Computed values

crystal, symmetry, case, method, remark, computed HOMO-LUMO energy gap ΔE_HL [eV], total spin magnetic moment of the cell [μ_B], maximum local spin moment [μ_B]
MnBi2S4, C2/m, "neutral S-on-Mn antisite (site 1 of 2), 28-atom cell", r2SCAN50, not the ground state, 1.895, 13, 4.632